First-principles data

Calculations on K₂AuH (space group R-3m) with WC (remark: doubtful) yield a hole mass (harmonic mean over directions) of 1.678 m_e.